Calculated properties

TiTaNbCo (F-43m)
functional: HSE
computed E_gap: 0.00 eV

UNi2P2 (P4/nmm)
functional: GGA-PBEsol
remark: doubtful
DOS within ~0.2 eV of E_F: 1.486 states/eV per atom
spin polarization P close to the Fermi level: 63.00 %

CsOsF6 (R-3m)
functional: r²SCAN
maximum atom-resolved spin moment: 2.286 μB

Mg6Pd8SbAs (P2/m), +0.5% biaxial strain in the (001) plane
functional: GGA-PBEsol
atomic volume: 15.9 Å3/atom